{"formula": "Co3Ir/a-SiO2 stack", "xc": "r2SCAN meta-GGA", "remark": "a learned potential made the glass", "effective work function [eV]": 4.346, "work function of the separated electrode [eV]": 4.448, "unrelaxed interfacial separation energy per unit area [J/m^2]": 0.976}